Computed values

| formula | space group | theory | result |
|---|---|---|---|
| Cu3Au-type Ni3Pt | - | PBEsol+DMFT | largest lasting moment of a d shell in the paramagnet 0.329 μB; largest instantaneous moment of a d shell 1.057 μB; mass enhancement of the quasiparticles 2.014 |
| AlPt2SrGe | P4/nmm | PET-OMAD-S (machine-learned potential) | energy of formation -0.89 eV per atom |